First-principles data

compound	space group	system	functional	remark	result	experiment
orthorhombic Zr₃In	Pmmm	-	HISS	without LO-TO splitting	highest Γ-point phonon frequency 185 cm⁻¹	-
rhombohedral ZnSiN₂	R3m	-	DFT-PBEsol	-	average volume per atom 10.5 A^3/atom	-
monoclinic Li₂ThBr₂I₄	C2/m	-	DFT-HSE06	-	calculated direct band gap 4.025 eV	-
tetragonal TaP	I4₁md	-2.4% uniaxial strain along [110]	PET-MAD-S 1.6+D3(BJ) (machine-learned potential)	-	strain energy 9.662 meV atom⁻¹; uniaxial tensile stress (negative in compression) -8.727 GPa	-
tetragonal FeIn₃	P4₂/mnm	-	DFT-r2SCAN	doubtful: a missing or small moment may come from starting with too little spin, or none	ΔEf 0.14 eV atom⁻¹	-
monoclinic AgSbSe	C2/m	on the lattice of AgSbTe	DFT-r2SCAN	doubtful: a control may not isolate what it is meant to, or may not be quite as described	lowest zone-center optical phonon frequency (negative if imaginary) 16.31 cm⁻¹	-
monoclinic Al₂SeSTe	Cc	on the lattice of Ga2SeSTe	DFT-HSE06	-	calculated E_gap 3.44 eV	-
monoclinic Rb₂PdF₂IBr	Pm	-	HLE16	doubtful	harmonic mean of the directional hole effective masses 1.915 m0	-
IrPd	P-6m2	-	DFT-PBEsol	-	direction-averaged resistivity scaling figure of merit (ρ0λ) 5.193 10⁻¹⁶ Ω m²; ρλ perpendicular to the c-axis 6.033 10⁻¹⁶ Ω m²; ρ0 × λ (∥ c) 4.061 10⁻¹⁶ Ω m²; Poisson's ratio from the Hill-averaged bulk and shear moduli 0.364; longitudinal wave velocity of the polycrystalline aggregate 4.855 km/s; aggregate shear-wave velocity VS 2.248 km/s	-
cubic MgYIr₄	F4̄3m	-	rVV10	-	N(E) within ~0.2 eV of EF 0.961 states/eV per atom	-
monoclinic Ba₄Ag₂AsP	P2/m	-	DFT-PBEsol	doubtful	total (electronic + ionic) dielectric constant 18.5	-
scheelite-type BaMoO4	I41/a	-	DFT-PBEsol	-	calculated direct band gap 4.020 eV	optical gap 4.3 eV (scheelite, powder, solid-state synthesis at 900 C, crystallite size 154 nm, UV-Vis absorption)
cubic K₂ZrTeO₆	Fm3̄m	-	SevenNet-0 (machine-learned potential)	without LO-TO splitting	highest Γ-point phonon frequency 774 cm⁻¹	-
orthorhombic ZrAgInAl	Pmmm	-	HSE12s	-	calculated E_gap 0.00 eV	-
tetragonal ScCuAg	I4mm	-	SCAN	-	N(E) within ~0.2 eV of EF 0.346 states/eV per atom; average band velocity magnitude at EF 5.546 10⁵ m/s	-
orthorhombic Ni₂Si	Pmmn	-	r2SCAN+rVV10	-	N(E) within ~0.2 eV of EF 0.388 states/eV per atom; intraband plasma frequency ωp (isotropic average) 4.321 eV; direction-averaged resistivity scaling figure of merit (ρ0λ) 12.82 10⁻¹⁶ Ω m²	Ni2Si (Pnma): plasma energy 2.4 eV (optical)
zinc-blende Si₀.₅Ge₀.₅	F4̄3m	+1.5% uniaxial strain along [110]	WC	-	calculated direct band gap 1.372 eV	-
tetragonal Hf₂Pt₂TlSb	I4̄2d	-	DFT-PBEsol	-	harmonic mean of the directional hole effective masses 0.370 m0; GH 61.86 GPa; modulus of elasticity (Hill average) 162.9 GPa; elastic constant C11 216.4 GPa; elastic constant C12 113.5 GPa	-
monoclinic KAuCdS₂	P2/c	-	MACE-MPA-0 (machine-learned potential)	doubtful: it relaxed to a cell whose proportions differ from the given one's by over 8%	GH 5.81 GPa; modulus of elasticity (Hill average) 15.71 GPa; Poisson's ratio from the Hill-averaged bulk and shear moduli 0.353; longitudinal wave velocity of the polycrystalline aggregate 2.284 km/s; aggregate shear-wave velocity VS 1.089 km/s; θD^el 120.1 K	-
hexagonal ZrNiGe	P6̄2m	-	MACE-MPA-0 (machine-learned potential)	without LO-TO splitting	highest Γ-point phonon frequency 268 cm⁻¹	-
rhombohedral TaW₂N₃	R32	-	DFT-PBEsol	-	B0 390 GPa	-
monoclinic LaSc₂H₃At₆	Cm	on the lattice of LaSc2F3At6	rVV10	without LO-TO splitting	highest Γ-point phonon frequency 836 cm⁻¹	-
Mg3ZnS3Te	Pm	-	rMS-RPBEl	doubtful: the cell isn't fully relaxed	electron band mass 0.24 m0	-
monoclinic RuHCl₆	C2/m	at 2 GPa	rVV10	-	average volume per atom 20.2 A^3/atom	-
Ni2AuSi	P4/mmm	-	DFT-PBEsol	-	N(E) within ~0.2 eV of EF 0.746 states/eV per atom; average band velocity magnitude at EF 3.175 10⁵ m/s; GH 62.89 GPa; modulus of elasticity (Hill average) 171.4 GPa; elastic constant C11 290.3 GPa; elastic constant C12 144.1 GPa	-
monoclinic InSb₃STe₂Se₃	Cm	-	HSE06+D3(BJ)	doubtful: it includes the strain energy of another functional's geometry	ΔH_mix relative to InSb₃STe₅ (Cm) and InSb₃SSe₅ (Cm) -1.070 meV atom⁻¹	-
Mg4SSe3	Pm-3m	-0.5% uniaxial strain along [001]	DD-r2SCANH	-	calculated E_gap 3.41 eV	-
monoclinic Sr₂SiF₈	C2/m	+3% uniaxial strain along [001], other dimensions held	DFT (LDA)	-	calculated E_gap 6.50 eV	-
tetragonal Ca₂MgNAs	P4/mmm	-	DFT-PBEsol	-	average volume per atom 18.9 A^3/atom	-
tetragonal NiAu	P4/nmm	-	DFT-PBEsol	-	N(E) within ~0.2 eV of EF 1.067 states/eV per atom; average band velocity magnitude at EF 2.356 10⁵ m/s; spin polarization near EF -63.66 %; maximum spin magnetic moment on a single atom 0.527 μB	-
Ni3Ag	C2/m	-	DFT-PBEsol	doubtful: it relaxed to a cell whose proportions differ from the given one's by over 8%	average volume per atom 12.1 A^3/atom	-
rhombohedral Sr₄Te₃	R3̄m	at 2 GPa	DFT-r2SCAN	-	unit-cell parameter a 4.569 Å; lattice constant c 45.13 Å; crystallographic density Dx 4.476 g/cm³; mean nearest-neighbor separation 3.271 Å; shortest center-to-vertex distance in the Te coordination polyhedron 3.267 Å; longest Te bond length in the first coordination shell 3.284 Å	-